DFT results

We ran SCAN on orthorhombic BeZnS2 in Pmn2_1 and found that its calculated energy gap is 3.26 eV. We ran HSE on the (11-20) surface of delta-Pd2Al3 in P-3m1 (4.2 Å film) and found that its calculated energy gap is 0.00 eV. We ran GGA-PBEsol on a (101)-oriented surface of tetragonal Cu2P in P4/nmm (film thickness 12.2 Å) and found that its calculated energy gap is 0.00 eV. We ran HISS on Mo3Ru5 in P-6m2 and found that its calculated energy gap is 0.00 eV. We ran HSE12s on monoclinic ScCr2Te4 in C2/m and found that its calculated energy gap is 0.00 eV. When a (100)-oriented surface of monoclinic Ba2CaB2S6 in C2/m (film thickness 9.9 Å) is calculated with MS2, the calculated energy gap is 2.55 eV. We ran HSE on monoclinic SrLaAgSe3 in P2_1/m and found that its calculated energy gap is 1.95 eV. We ran r2SCAN+SOC on a (10-10)-oriented surface of hexagonal ZrPo in P6_3/mmc (film thickness 13.0 Å) and found that its calculated energy gap is 0.00 eV. We ran r²SCAN on the (110) surface of TaFe4Al3 in P4/mmm (4.1 Å film) and found that its calculated energy gap is 0.00 eV. When a (001)-oriented surface of monoclinic LaAl3O6 in C2/c (film thickness 5.4 Å) is calculated with GGA-PBEsol, the calculated energy gap is 3.67 eV. We ran r²SCAN on a (11-20) film of TiCoAl2 (about 8 Å thick (on the ordered crystal's own axes), with Ga for the outermost Al) and found that its calculated energy gap is 0.00 eV. When the (11-20) surface of Ca3N2 in P-3m1 (5.8 Å film) is calculated with HSEsol, the calculated energy gap is 1.28 eV. Experimentally, bulk Ca3N2 (α, anti-bixbyite, Ia-3) has a band gap of 1.55 eV. We ran HSE on a (001)-oriented surface of orthorhombic Ca2ZnO3 in Immm (film thickness 14.5 Å) and found that its calculated energy gap is 2.51 eV. When a (101)-oriented surface of tetragonal hafnium diantimonide in I4/mcm (film thickness 4.5 Å) is calculated with HSE, the calculated energy gap is 0.00 eV. When a (100)-oriented surface of tetragonal Y4Al2O in I4/mmm (film thickness 11.4 Å) is calculated with GGA-PBEsol, the calculated energy gap is 0.00 eV. We ran WC on orthorhombic Ni3Fe3Cu2 in Cmmm and found that its calculated energy gap is 0.00 eV. We ran r²SCAN on a (100)-oriented surface of tetragonal YMnFeSi2 in I-4m2 (film thickness 7.7 Å) and found that its calculated energy gap is 0.00 eV. When a (010)-oriented surface of orthorhombic PbCd3Se2Te2 in Amm2 (film thickness 10.1 Å) is calculated with HSEsol, the calculated energy gap is 2.10 eV. When orthorhombic TiW3N4 in Imm2 is calculated with r²SCAN, the calculated energy gap is 0.00 eV. We ran r2SCAN+SOC on a (110)-oriented surface of monoclinic TiTa2Nb2 in C2/m (film thickness 13.0 Å) and found that its calculated energy gap is 0.00 eV. We ran HISS+SOC on TiTa2Nb2C4 in Cm and found that its calculated energy gap is 0.00 eV. When a (100)-oriented surface of tetragonal NiAg2Al4 in I4mm (film thickness 7.1 Å) is calculated with HSEsol, the calculated energy gap is 0.00 eV. When monoclinic Sr3CaPt2Cu2Al8 in Cm is calculated with GGA-PBEsol, the calculated energy gap is 0.00 eV. When monoclinic CaLa2Ni4Ga2 in C2/m is calculated with PBEsol+DMFT, the calculated energy gap is 0.00 eV. When a (101)-oriented surface of tetragonal Fe8Sn in I4/mmm (film thickness 12.9 Å) is calculated with HSE, the calculated energy gap is 0.00 eV. We ran HSE on the (101) surface of CaPd2Au4 in I4/mmm (12.7 Å film) and found that its calculated energy gap is 0.00 eV. We ran r²SCAN on a 2D slab of monoclinic Pt3TeS2Se3 in Cm (N = 3 layers) and found that its calculated energy gap is 0.42 eV. When the (100) surface of ZrCuGeAs in P4/nmm (5.5 Å film) is calculated with r²SCAN, the calculated energy gap is 0.00 eV. We ran HSE12+SOC on orthorhombic Ti2NbB4 in Immm and found that its calculated energy gap is 0.00 eV. We ran GGA-PBEsol on KAu3Sn3 in Pmmn and found that its calculated energy gap is 0.00 eV. We ran DFT-LDA on a 2D slab of trigonal YHBrI in P-3m1 (N = 3 layers) and found that its calculated energy gap is 3.09 eV. When the (010) surface of TaNi4Ga in C2/m (3.9 Å film) is calculated with HSEsol, the calculated energy gap is 0.00 eV.